| compound | space group | functional | result |
|---|---|---|---|
| DyHoO$_{2}$Te | #11 | DFT (r2SCAN) | m*$_{h}$,b 0.21 m_e; hole effective mass m$_{h}$* at 7° from [001] 2.0 m_e; m$_{h}$ at 7° to the (100) plane normal 10 m_e |
| TlCo$_{3}$O$_{6}$ | #12 | r2SCAN+U | ratio of bulk to shear moduli (K/G) 2.03; longitudinal sound velocity v$_{L}$ 5.69 km/s; transverse acoustic velocity 3.10 km/s; Debye-averaged speed of sound 3.46 km/s; Debye characteristic temperature 462 K; minimum lattice contribution to the thermal conductivity 1.3 W m-1 K-1 |
| SrPbCdO$_{2}$Cl$_{2}$ | #8 | DFT (r2SCAN) | splitting of the top two valence bands 0.76 eV |
| Sr$_{2}$RhPtIn$_{4}$ | #38 | DFT (r2SCAN) | bulk modulus 58 GPa |
| Y3Zr3Rh9Si2 | P-62m | DFT (r2SCAN) | number of 4d electrons per yttrium atom in filled states 2.0; mean energy of the filled yttrium 4d states measured from the Fermi level -2.66 eV; number of 4d electrons per zirconium atom in filled states 2.9; mean energy of the filled zirconium 4d states measured from the Fermi level -2.87 eV; number of 4d electrons per rhodium atom in filled states 8.4; mean energy of the filled rhodium 4d states measured from the Fermi level -2.89 eV |
| ZrAuGaAl | #47 | DFT (r2SCAN) | absolute value of eQV_zz/h at the gallium nucleus 39.4 MHz; maximum gallium nuclear quadrupole resonance (NQR) frequency 19.8 MHz; electric field gradient (EFG) V$_{zz}$ at aluminum nuclei 2.68 ×10²¹ V/m²; asymmetry parameter η of the Al EFG tensor 0.20; absolute value of eQV_zz/h at the aluminum nucleus 9.49 MHz; maximum aluminum nuclear quadrupole resonance (NQR) frequency 2.83 MHz |
| Ba$_{4}$UTi$_{3}$O$_{12}$ | #139 | r2SCAN+U | largest magnetic moment from the spin density integrated over an atomic sphere 0.88 Bohr magnetons |
| La$_{6}$N$_{2}$Se$_{3}$S | #12 | DFT (r2SCAN) | electronic density of states at the Fermi level N(E$_{F}$) 0.41 per eV per atom |
| Na$_{4}$Au$_{2}$BiAs | #38 | DFT (r2SCAN) | volume per atom 25 Å³/atom |
| ScTaO4 | Pnc2 | GW (G₀W₀@r2SCAN) | theoretical min. direct gap 5.71 eV; quasi-particle pole strength at the valence band top 0.76; CBM quasiparticle weight Z 0.81; theoretical band gap with SOC 5.69 eV; theoretical lowest direct bandgap including spin-orbit interaction 5.69 eV |
| Nb$_{3}$O$_{7}$F | #8 | r2SCAN shifted to the HSE06 gap | refractive index n (λ → ∞) 2.18; optical permittivity ε$_{opt}$ 4.74; n at 589 nm 2.24; static electronic birefringence 0.248; birefringence at 589 nm 0.279; Abbe number (ν$_{d}$) 26 |
| Zr$_{5}$Rh$_{4}$Zn | #123 | DFT (r2SCAN) | width of the energy range where the principal components of Re ε differ in sign 0.00 eV; average interband ε₂ between 800 and 2500 nm 36 |
| LaYCu2As4 | P4mm | DFT (r2SCAN) | ΔH$_{f}$ -1.0 eV atom⁻¹ |
| SrHgSnS$_{4}$ | #40 | r2SCAN+rVV10 | ΔH$_{f}$ -1.0 eV atom⁻¹ |
| LaAgAuGe2 | I-4m2 | DFT (r2SCAN) | volume per atom 21 Å³/atom |
| Cs$_{2}$KRuCl$_{6}$ | #225 | r2SCAN+rVV10 | depth of the other spin channel's band edge below the valence band maximum 0.36 eV; energy separation between the spin-up and spin-down conduction band minima 1.20 eV |
| V$_{3}$W$_{5}$ | #123 | DFT (r2SCAN) | nearest-neighbour V–W distance 2.67 Å |
| ScZrTaO$_{6}$ | #102 | DFT (r2SCAN) | ratio of bulk to shear moduli (K/G) 2.11; longitudinal sound velocity v$_{L}$ 7.47 km/s; transverse acoustic velocity 4.03 km/s; Debye-averaged speed of sound 4.50 km/s; Debye characteristic temperature 582 K; minimum lattice contribution to the thermal conductivity 1.6 W m-1 K-1 |
| Zr$_{2}$Ni$_{7}$ | #12 | DFT (r2SCAN) | number of 4d electrons per zirconium atom in filled states 3.2; mean energy of the filled zirconium 4d states measured from the Fermi level -2.73 eV; number of 3d electrons per nickel atom in filled states 8.8; mean energy of the filled nickel 3d states measured from the Fermi level -1.99 eV |
| MnPdP | P4/nmm | DFT (r2SCAN) | shear modulus 48.2 GPa; Young's modulus E 131 GPa; Poisson coefficient 0.36; crystallographic density D$_{x}$ 7.99 g/cm^3; hydrostatic bulk modulus 150 GPa; universal anisotropy index A^U 0.50 |
| Ba7CoV6O21Cl4 | Cmcm | r2SCAN+U | effective density of states at the valence band edge at 300 K 4.9e+20 per cm³; ΔE to next VB (same spin) 0.00 eV; depth of the opposite-spin valence-band top below the VBM 0.12 eV |
| Ba$_{3}$Bi$_{2}$PuO$_{9}$ | #164 | hybrid DFT (HSE06) | theoretical energy gap 0.9 eV |
| ScNi6B4 | I-42m | DFT (r2SCAN) | product of resistivity and electron mean free path along the least favourable axis 36.1 ×10⁻¹⁶ Ω m² |
| Co$_{2}$Ni$_{2}$Ir$_{5}$ | #12 | DFT (r2SCAN) | shear modulus 139 GPa; Young's modulus E 359 GPa; Poisson coefficient 0.29; crystallographic density D$_{x}$ 17.1 g/cm^3; hydrostatic bulk modulus 283 GPa; universal anisotropy index A^U 0.65 |